DFT results

| Crystal | Symmetry | Case | Functional | Result | lab value |
|---|---|---|---|---|---|
| Ni₃Al₄Si₃ (nickel aluminum silicide) | Im-3m | - | DFT (r2SCAN) | density 4.43 g/cm³; cohesive energy 4.43 eV/atom; states at Fermi level 0.457 per eV per atom | - |
| NdTa₃S₆ (neodymium tantalum sulfide) | R32 | - | DFT-PBE | density 6.96 g/cm³; energy above competing phases -77 meV/atom | - |
| 6R-lead(II) iodide | R-3m | - | vdW-DF-cx | density 6.08 g/cm³; energy above competing phases -609 meV/atom | PbI2 (2H, P-3m1): density = 6.16 g/cm³ |
| lithium hydroxide | P4mm | - | r²SCAN+rVV10 | density 1.76 g/cm³; energy above competing phases 94 meV/atom; cohesive energy 3.84 eV/atom | LiOH (P4/nmm): density = 1.4 g/cm³, cohesive energy = 1111.1 kJ/mol (298 K) |
| CsCdAlSe₃ (cesium cadmium aluminum selenide) | C222₁ | - | DFT (r2SCAN) | density 4.22 g/cm³; energy above competing phases 40 meV/atom | - |
| tin monosulfide | Cmc2₁ | - | r²SCAN+rVV10 | density 5.07 g/cm³; energy above competing phases 7 meV/atom; cohesive energy 3.79 eV/atom | SnS (Pnma): cohesive energy = 682 kJ/mol (heats of formation); SnS (herzenbergite, Pnma): density = 5.197 g/cm³ (calculated from X-ray cell) |
| Ti3V2Ir2Ge | P-4m2 | - | DFT-PBE | density 9.83 g/cm³; energy above competing phases 174 meV/atom; cohesive energy 6.14 eV/atom; states at Fermi level 0.61 per eV per atom | - |
| Cu₂GeO₅ | P-1 | - | r²SCAN+rVV10 | density 5.69 g/cm³; energy above competing phases 119 meV/atom; cohesive energy 4.33 eV/atom | - |
| VBO4 | I-4 | - | r²SCAN+rVV10 | density 2.63 g/cm³; energy above competing phases 31 meV/atom; cohesive energy 6.27 eV/atom | - |
| SrNi₅Ge₃ (strontium nickel germanide) | Cmcm | spin polarisation off | DFT (r2SCAN) | density 7.39 g/cm³; cohesive energy 4.51 eV/atom; states at Fermi level 0.48 per eV per atom | - |
| BaMn5Sb4 | I-4m2 | - | r²SCAN+rVV10 | density 5.66 g/cm³; energy above competing phases 56 meV/atom; cohesive energy 3.49 eV/atom | - |
| L12 TiPt3 | Pm-3m | - | DFT (r2SCAN) | density 17.33 g/cm³; states at Fermi level 0.24 per eV per atom | - |
| bismuth dioxide | C2/c | - | DFT (r2SCAN) | density 9.34 g/cm³; energy above competing phases -1 meV/atom; cohesive energy 3.75 eV/atom | - |
| BaLu₂O₄ (barium lutetium oxide) | Cmcm | - | DFT (r2SCAN) | density 8.72 g/cm³; energy above competing phases 45 meV/atom; cohesive energy 6.68 eV/atom | - |
| Zr-Rh-Ag compound Zr₆Rh₂Ag | I4/mcm | - | DFT (r2SCAN) | density 7.86 g/cm³; energy above competing phases 49 meV/atom; cohesive energy 5.70 eV/atom; states at Fermi level 1.03 per eV per atom | - |
| Li₄Mn₂ZnGeAs₂ | Imm2 | - | DFT (r2SCAN) | density 4.21 g/cm³; energy above competing phases 85 meV/atom; cohesive energy 2.88 eV/atom; states at Fermi level 0.10 per eV per atom | - |
| scandium sesquichloride | C2/m | - | r²SCAN+rVV10 | density 2.93 g/cm³; energy above competing phases -8 meV/atom; cohesive energy 4.55 eV/atom | - |
| NaLi₅(CO₃)₃ | P1 | - | hybrid DFT (HSE06) | density 2.23 g/cm³; energy above competing phases 22 meV/atom | - |
| TlSnS₂ (thallium tin sulfide) | R-3 | - | DFT (r2SCAN) | density 6.41 g/cm³; energy above competing phases 61 meV/atom; cohesive energy 3.25 eV/atom; states at Fermi level 0.35 per eV per atom | - |
| La2Ni5C3 | P4/mbm | - | DFT-PBE | density 7.19 g/cm³; energy above competing phases -48 meV/atom; cohesive energy 5.88 eV/atom; states at Fermi level 0.29 per eV per atom | - |
| Cu₃VTeS₃ | R3m | - | DFT (r2SCAN) | density 4.64 g/cm³; energy above competing phases -3 meV/atom; cohesive energy 4.05 eV/atom | - |
| quadruple perovskite SrCu3Fe4O12 | Im-3 | - | r²SCAN+U | density 5.72 g/cm³; energy above competing phases 38 meV/atom; states at Fermi level 0.22 per eV per atom | - |
| CaC2 | P3121 | - | DFT (r2SCAN) | density 2.17 g/cm³; cohesive energy 5.90 eV/atom | CaC2 (I4/mmm): density = 2.222 g/cm³ (given as relative density) |
| thortveitite-type indium germanate | - | - | DFT (r2SCAN) | density 5.66 g/cm³; energy above competing phases -5 meV/atom; cohesive energy 4.79 eV/atom | - |